According to r2SCAN+rVV10, the reaction O-W(NtBu)2(NMe2)* + H → O-W(NtBu)2(NMeCH2)* + H2 (hydrogen abstraction by a radical; following O-H* + W(NtBu)2(NMe2)2 → O-W(NtBu)2(NMe2)* + HNMe2; the grafted W is bonded to one O of the surface) on α-cristobalite SiO2(101) with 4.9 single silanols per nm² (1.63 nm² cell) (remark: not checked against measurements) has an energy of the separated products relative to the separated reactants of -0.66 eV, a reaction energy from isolated reactants to adsorbed products (before desorption) of -0.70 eV and a desorption energy of the gas-phase product of 0.05 eV.
At the optB88-vdW//rev-vdW-DF2 level, Mo(acac)2* + O* → Mo(acac)* + CH3C(O)2CHC(CH3)O* on Mo(111) (acac: acetylacetonate) (remark: this method puts whole depositions too far uphill) shows a reaction energy with each species adsorbed separately of 0.54 eV.
At the r2SCAN+rVV10//rev-vdW-DF2 level, the reaction Ru(chd)* → Ru(cyclo[CH2CHCHCHCHCH])* + H* on Ru(10-15) precovered with 13.3 O per nm² (1.35 nm² cell, chd: 1,3-cyclohexadiene) (remark: this method puts whole depositions too far uphill; the layer rearranges into a higher form than its reference, and a lower one may exist; the search may have missed a lower arrangement of the layer) shows a reaction energy with each species adsorbed separately of 0.56 eV.
At the optB88-vdW//rev-vdW-DF2 level, the surface reaction CH3C(C)OH_ads → CH2C(C)OH_ads + H_ads on single-crystal Ir(100) (remark: not checked against measurements) shows a reaction energy with each species adsorbed separately of 0.10 eV.
At the r2SCAN+rVV10 level, the reaction InMe3 → InMe2* + Me* (dissociative adsorption) on clean monoclinic WO3(001) (1.08 nm² surface cell) (remark: not checked against measurements; charge probably enters the slab's conduction band, so it's sensitive to the k-mesh and method) shows a reaction energy at the most stable site found, from separated reactants to product of -2.25 eV.
At the RPBE//rev-vdW-DF2 level, SiI2* dissociation to SiI* + I* over Si-terminated HfSi(210) (lattice constants b < c < a) (remark: not checked against measurements) shows a reaction energy with each species adsorbed separately of -0.14 eV.
At the optB88-vdW//rev-vdW-DF2 level, the reaction Mo((CH3)3CN)2(N(CH3)2)* → Mo((CH3)3CN)(N(CH3)2)* + (CH3)3CN* on Mo/Si-terminated tetragonal MoSi2(110) (remark: this method puts whole depositions too far uphill) shows a reaction energy with each species adsorbed separately of -0.77 eV.
At the optB88-vdW//rev-vdW-DF2 level, the surface reaction CHC_ads → CH_ads + C_ads at the Al/Co-terminated (110) surface of CoAl (remark: not checked against measurements) shows a reaction energy with each species adsorbed separately of -0.01 eV.
At the PBE0-D3(BJ) on r2SCAN+rVV10 geometries level, the reaction Ta-O + HBr → Ta-Br + H-O of one molecule with one Ta-O bond in vitreous Ta2O5 (one bond chosen as representative, 1.81 Å long, coordination 5 O at the attacked Ta and 2 Ta at the leaving O, angle at that O 141°) (remark: the same calculation in r2SCAN+rVV10 missed its lab check on reaction energies; a learned potential made the glass; other bonds change too; the search is unsure in glasses with a metal; the molecule splits at another bond first; the attacked bond doesn't fully break; the search may have missed a lower form) shows a ΔE_r with respect to the isolated gas molecule and the empty glass host (exothermic if < 0) of 1.18 eV.
According to rev-vdW-DF2, the reaction Al(C2H5)3F* + RuF4* → Al(C2H5)2F* + Ru(C2H5)F4* on the Al/Ru-terminated RuAl(110) surface (remark: this method puts whole depositions too far uphill; a bond is so stretched that an adsorbate may be little more than its pieces) has a reaction energy with each species adsorbed separately of -0.22 eV.
At the rev-vdW-DF2 level, the reaction SiCl4* → SiCl3* + Cl* on Si-terminated tetragonal WSi2(112) precovered with 14.5 Si per nm² (1.24 nm² cell) (remark: not checked against measurements; an adsorbed state may be short-lived; the surface itself rearranges; the search may have missed a lower arrangement of the layer) shows a reaction energy with each species adsorbed separately of -1.66 eV.
At the rev-vdW-DF2 level, SiH2Cl2* → SiH2Cl* + Cl* on NbSi2(10-12), Si-terminated, 7.8 CH3 nm⁻² precoverage (surface cell area 1.53 nm²) (remark: not checked against measurements; the surface itself rearranges; it may split as it lands; the layer rearranges into a higher form than its reference, and a lower one may exist; may include a further rebuilding of the surface) shows a reaction energy with each species adsorbed separately of -0.42 eV.